PBE0-D3(BJ)//ωB97X-D3(BJ) gives the gas-phase dissociative ionization e⁻ + Y(tBu)Cl2 → YCl2 + tBu⁺ + 2 e⁻ (remark: not checked against measurements) a thermochemical onset at 0 K of 9.14 eV.

ωB97M-V//ωB97X-D3(BJ) gives the gas-phase dissociative ionization e⁻ + PH(tBu) → P(tBu)⁺ (rearranged) + H + 2 e⁻ (remark: not checked against measurements) a thermochemical onset at 0 K of 10.25 eV.

ωB97M-V//ωB97X-D3(BJ) predicts that GaBr⁻ formation by electron attachment to gas-phase GaHBr with loss of a neutral hydrogen atom (remark: not checked against measurements) has a thermochemical onset at 0 K of 0.67 eV.

r2SCAN-D4//ωB97X-D3(BJ) predicts that the gas-phase dissociative electron attachment e⁻ + GeH2(NMe2)2 → GeH(NMe2)2 + H⁻ (remark: not checked against measurements) has a thermochemical onset at 0 K of 2.52 eV.